Within r2SCAN+D3(BJ), Cs3Ag3As2 in R-3m (remark: doubtful: it includes the strain energy of another functional's geometry) is found to have a formation energy of -0.4 eV per atom.
Within HSE06, monoclinic ordered Mg₀.₄Cd₀.₆Se₀.₄Te₀.₆ in Cm is found to have a formation energy of -0.9 eV per atom.
Within SevenNet-l3i5 (machine-learned potential), Cd2STe in I-42d is found to have a formation energy of -0.5 eV per atom.
orthorhombic FePt₆ intermetallic in Immm was studied in SevenNet-0 (machine-learned potential) (remark: doubtful: it relaxed to a cell whose proportions differ from the given one's by over 8%), where its formation energy equals 0.0 eV per atom.
monoclinic Ta₁₁TiSn₂Pb₂ intermetallic in C2 was studied in PBEsol, where its formation energy equals 0.0 eV per atom.
tetragonal Pt₈Al intermetallic in I4/mmm was studied in LDA (remark: doubtful: it includes the strain energy of another functional's geometry), where its formation energy equals -0.3 eV per atom.
Experimentally, NiSi (Pnma) has a formation enthalpy of -20.6 kcal/mol (298 K). NiSi in Pmmn was studied in PET-OMat-S (machine-learned potential), where its formation energy equals -0.5 eV per atom.
Within SevenNet-0 (machine-learned potential), tetragonal FeCo₂Pt₃Ni₂ intermetallic in P4mm is found to have a formation energy of 0.0 eV per atom.